Calculated properties

| Compound | Space group | System | Method | Remark | Result |
|---|---|---|---|---|---|
| 4H-silicon carbide | P6<sub>3</sub>mc | Si-site vanadium paired with a Si-on-C antisite defect, 4H polytype, charge 0, spin 1/2, on the quasi-cubic site of C and the quasi-cubic site of Si, about C1 symmetry, nucleus: Si with 4 C at 1.86 to 1.94 Å, 2.67 Å from the atom with the most spin | HSE06 | the isotropic part lacks core polarization | ²⁹Si HFC A<sub>xx</sub> (principal value of smallest magnitude) -19.5 MHz; ²⁹Si hyperfine parameter A<sub>2</sub> (principal values ordered by magnitude) -20.5 MHz; largest-magnitude principal component of A(²⁹Si) -22.7 MHz |
| amorphous InGaZnO<sub>4</sub> surface carrying 6.9 × 10¹⁴ OH/cm² | - | band of the N-H stretch of hydrogen-bonded NH bonded to C and Si (one mode per cell) at the reacting site before the step O-H* + O-SiH2(NHtBu)* → (O)2SiH2* + tBuNH2 (earlier: SiH2(NHtBu)2 binds at O-H and loses NHtBu as tBuNH2), 1.2 nm² surface cell | PBEsol | not checked against measurements; one small patch, and a learned potential made the glass | IR intensity per cell with the field normal to the surface 37 km/mol |
| amorphous oxide with a metal composition of In:Ga:Zn = 1:4:1 | - | O atom (of a hydroxyl; neighbours Ga at 1.97 Å (which has 4 O), Ga at 1.97 Å (5 O); H at 0.983 Å; 0.98 Å from the defect) at interstitial H (charge +1; as a hydroxyl; nearest metals Ga at 2.4 Å, Ga at 2.4 Å, Ga at 2.7 Å, In at 3.1 Å and Ga at 3.1 Å), convolved with a 1 eV broadening function, energies calibrated on the observed peak of ZnO | r2SCAN with a full core hole | not checked against measurements; a learned potential made the glass | O K-edge absorption cross section at the 1st of 2 peaks 1.84 Mb; O K-edge absorption cross section at the 2nd of 2 peaks 0.49 Mb |
| MoCl<sub>5</sub>* dissociation to MoCl<sub>4</sub>* + Cl* on B/Mo(321) with 16.2 B atoms/nm² | - | supercell area of 1.11 nm² | harmonic transition-state theory on optB88-vdW//rev-vdW-DF2 | the same calculation in rev-vdW-DF2 missed its lab check on clean surfaces' barriers; the search may have missed a lower arrangement of the layer; may be too fast, as any rise to the separated fragments isn't counted | log10 γ at 300 °C, γ = reaction probability per gas-surface collision 0.0 |
| clean (111)B surface of InAs with 2×2 reconstruction | - | reaction Ga(C2H5)3(g) → Ga(C2H5)2* + C2H5* (dissociative adsorption) at two atoms of one trimer (bare As and bare As), 1.92 nm² supercell | transition-state theory on rev-vdW-DF2//r2SCAN+rVV10 | r2SCAN+rVV10 missed its lab check on barriers | log10 of the rate constant in s⁻¹ from the adsorbed state at 400 °C 2.6; log10 of the rate constant in s⁻¹ from the adsorbed state at 550 °C 4.3; log10 of the rate constant in s⁻¹ from the adsorbed state at 700 °C 5.6 |
| reaction HOCl + Si(GeH<sub>3</sub>)<sub>4</sub> → HCl + Si(GeH<sub>3</sub>)<sub>3</sub>(OGeH<sub>3</sub>) in aqueous solution | - | 1 M undissociated species in pure water, implicit solvent only | ωB97M-V/C-PCM//B3LYP-D4 | checked against only a few measurements | Gibbs free energy change for the reaction at 25 °C -314.7 kJ mol⁻¹ |
| a Ge vacancy near the interface of SiO2 on Si0.75Ge0.25(110) strained to Si | - | 6.5 Å into the Si0.75Ge0.25 from interface 2, at a site bonded to 1 Ge + 3 Si | TASK | one site in one model; includes a wider rearrangement of the stack; the same calculation in HSE06 missed its lab check | thermodynamic charge transition level ε(0/-1) referenced to the Si<sub>0.75</sub>Ge<sub>0.25</sub> valence band maximum 0.33 eV; thermodynamic charge transition level ε(-1/-2) referenced to the Si<sub>0.75</sub>Ge<sub>0.25</sub> valence band maximum 0.60 eV |
| OH-terminated α-cristobalite SiO<sub>2</sub>(101) with 4.9 single Si-OH groups per nm² | - | band of the skeletal bend at CH bonded to two C and Ru (2 modes per cell) at the reacting site after the step O-H* + RuCpEt(CO)2 → O-Ru(C5H5)(CO)2* + C2H6, 1.6 nm² surface cell | rev-vdW-DF2 | such values missed their lab check in r2SCAN+rVV10; the product may have lower forms | harmonic band position averaged over modes with intensities as weights 592 1/cm |
| diamond-cubic Ge | Fd-3m | Ru on Ge's site, at the measured lattice, charge -1, spin 1/2, about C3v symmetry, nucleus: Ge with 4 Ge at 2.45 Å, 6.23 Å from the atom with the most spin, mean of 3 alike | DD-PBE0 on HSE06 geometries | sensitive to the k-mesh | net spin within the atom's Voronoi cell 0.022 electrons |
| cubic scandia | - | N<sub>O</sub> center, C1 geometry, q = -1 | HSE06 at r2SCAN's lattice | - | interatomic distance d_N–Sc from the defect N, averaged over 4 adjacent Sc atoms 2.065 Å |
| an O vacancy with added NH near the interface of monoclinic HfO2(001) on amorphous SiO2 | - | 0.7 Å into the monoclinic HfO2 from interface 1 | HISS | one site in one model; not checked against measurements | binding energy of NH at the defect relative to a free NH radical (positive if bound), same charge +2 before and after 1.95 eV; binding energy of NH at the defect relative to a free NH radical (positive if bound), same charge +1 before and after 3.72 eV; binding energy of NH at the defect relative to a free NH radical (positive if bound), same charge 0 before and after 6.14 eV; binding energy (positive if bound) relative to a free NH radical (Fermi level at mid-gap of monoclinic HfO2) 3.04 eV |
| hydroxylated hexagonal La2O3(0001), with 10.0 OH per nm² | - | surface O atom (bonded to 3 La, and to B of the adsorbate; 0.8 Å below the adsorbate-free surface's top heavy atom) beside reacted B2H6 (rearranged), coverage 0.83 per nm² | PBEsol ΔSCF on r2SCAN+rVV10 geometries | its lab check passed, but had no case like this; one of several forms of this termination; the surface is metastable, as it has a lower form; other products may be lower; a little less sure, as it converged slowly | binding energy E<sub>b</sub> of the oxygen 1s level with respect to the vacuum level of the surface without adsorbates (calibrated to one measured line) 533.96 eV |